First-principles data

HSE06 hybrid DFT predicts that PdPt3Se8 (space group R-3m) has a theoretical layer band gap of 1.34 eV.
HSE06 hybrid DFT gives a V_{In} center in InAlTe3 (space group Cc) a transition level above valence band (+1/0) of 0.38 eV, a transition level below conduction band (+1/0) of 1.22 eV, a transition level above valence band (0/-1) of 0.48 eV, a transition level below conduction band (0/-1) of 1.12 eV, a transition level above valence band (-1/-2) of 1.16 eV and a transition level below conduction band (-1/-2) of 0.44 eV.
r²SCAN with HSE06 band edges gives In vacancy in Cu2ScInO4 (space group P-3m1) (in the growth that favours it most) (remark: further charges may be stable) a formation energy with Fermi level in mid gap of 3.86 eV.
r²SCAN+rVV10 predicts that a V_{Te}^{0} center in TeSe (space group P1) (site 1a at 0 0 0, Te-rich) has a unrelaxed formation energy of 1.59 eV and a change of net moment of 0.0 μB.
r2SCAN meta-GGA gives N on B's site next to a vacancy of B in h-BN (space group P63/mmc) a transition level above valence band (+1/0) of 1.08 eV, a transition level above valence band (0/-1) of 2.86 eV and a transition level above valence band (-1/-2) of 3.55 eV.
r2SCAN meta-GGA gives a (110)-oriented Ca2Pt2Al surface (space group C2/c) (outermost layer Ca, subsurface Pt) a work function of 2.50 eV.
r²SCAN+rVV10 with HSE06 band edges gives a Se_{Sb} center in Ca2AuSb (space group Fm-3m) a unpaired electrons (charge +1) of 0.00 and a unpaired electrons (charge 0) of 1.
HSE06 hybrid DFT predicts that a (102)-oriented ordered BeSe0.5S0.5 surface (space group I-42d) (outermost layer Be2SeS, subsurface Be2SeS, from the bulk band edges) has an electron affinity of 3.03 eV.